First-principles data

formula	space group	theory	electronic permittivity by r2SCAN
Ag₂GaBSe₄	I4̄	DFT-r2SCAN	7.96